Calculated properties

r2SCAN meta-GGA predicts that Mn segregated to the Σ11 (113)[1-10] symmetric tilt GB in face-centred cubic Rh (substituted for Rh, areal solute concentration 1.19 atoms/nm²) has a minimum Mn–Rh separation of 2.50 Å, a Bader charge of the Mn solute of 0.89 e, an expansion normal to the boundary relative to the clean boundary of 0.00 Å and a μ(Mn solute) of 3.66 μ_B.